Calculated properties

Calculations on K<sub>4</sub>CoIr<sub>3</sub>S<sub>8</sub> (R-3m) with r²SCAN shifted to the HSE06 gap yield a static refractive index n(0) of 2.75, an electronic part of the relative permittivity (ε<sub>el</sub>) of 7.56, a refractive index n (λ = 589 nm) of 3.22, a birefringence in the long-wavelength limit of 0.545, an optical anisotropy Δn (589 nm) of 0.926 and a direct absorption edge (α = 1 μm⁻¹) of 2.05 eV.
Calculations on CaMgB<sub>12</sub> (P4/mmm) with r²SCAN shifted to the HSE06 gap yield a static refractive index n(0) of 2.81, an electronic part of the relative permittivity (ε<sub>el</sub>) of 7.89, a refractive index n (λ = 589 nm) of 3.06, a birefringence in the long-wavelength limit of 0.001, an optical anisotropy Δn (589 nm) of 0.000 and a direct absorption edge (α = 1 μm⁻¹) of 2.53 eV.
With r²SCAN+U shifted to the HSE06 gap, we obtain for Ba<sub>2</sub>VO<sub>4</sub> (I4/mmm) a static refractive index n(0) of 2.11, an electronic part of the relative permittivity (ε<sub>el</sub>) of 4.44, a refractive index n (λ = 589 nm) of 2.17, a birefringence in the long-wavelength limit of 0.138, an optical anisotropy Δn (589 nm) of 0.153 and an Abbe coefficient of 23.
Calculations on (NH4)2Se2 (Amm2) with r²SCAN+rVV10 shifted to the HSE06 gap yield a static refractive index n(0) of 1.97, an electronic part of the relative permittivity (ε<sub>el</sub>) of 3.87, a refractive index n (λ = 589 nm) of 2.09, a birefringence in the long-wavelength limit of 0.520, an optical anisotropy Δn (589 nm) of 0.641 and a direct absorption edge (α = 1 μm⁻¹) of 2.41 eV.
Calculations on Nb<sub>3</sub>SeI<sub>3</sub>Cl<sub>4</sub> (P3m1) with r²SCAN+rVV10 shifted to the HSE06 gap yield a static refractive index n(0) of 2.75, an electronic part of the relative permittivity (ε<sub>el</sub>) of 7.56, a refractive index n (λ = 589 nm) of 2.91, a birefringence in the long-wavelength limit of 0.531, an optical anisotropy Δn (589 nm) of 0.283 and a direct absorption edge (α = 1 μm⁻¹) of 1.65 eV.
With r²SCAN shifted to the HSE06 gap, we obtain for Tb<sub>2</sub>Ti<sub>2</sub>O<sub>5</sub>S<sub>2</sub> (I4/mmm) a static refractive index n(0) of 2.38, an electronic part of the relative permittivity (ε<sub>el</sub>) of 5.68, a refractive index n (λ = 589 nm) of 2.51, a birefringence in the long-wavelength limit of 0.041, an optical anisotropy Δn (589 nm) of 0.059 and a direct absorption edge (α = 1 μm⁻¹) of 2.77 eV.
With r²SCAN+rVV10 shifted to the HSE06 gap, we obtain for monoclinic Cs3Ca2USe6 (C2/m, No. 12) a static refractive index n(0) of 2.22, an electronic part of the relative permittivity (ε<sub>el</sub>) of 4.91, a refractive index n (λ = 589 nm) of 2.37, a birefringence in the long-wavelength limit of 0.044, an optical anisotropy Δn (589 nm) of 0.081 and a direct absorption edge (α = 1 μm⁻¹) of 2.77 eV.
Calculations on C<sub>11</sub>H<sub>19</sub>N<sub>3</sub>O<sub>3</sub> (P1) with r²SCAN+rVV10 shifted to the HSE06 gap yield a static refractive index n(0) of 1.61, an electronic part of the relative permittivity (ε<sub>el</sub>) of 2.59, a refractive index n (λ = 589 nm) of 1.63, a birefringence in the long-wavelength limit of 0.087, an optical anisotropy Δn (589 nm) of 0.092 and an Abbe coefficient of 53.